First-principles data

Task: estimate the ωB97M-V//ωB97X-D3(BJ) result for dissociative electron attachment to gas-phase TaFCl4 yielding Cl⁻ and TaFCl3 (remark: not checked against measurements).
Answer: E_th (thermochemical, 0 K) 0.16 eV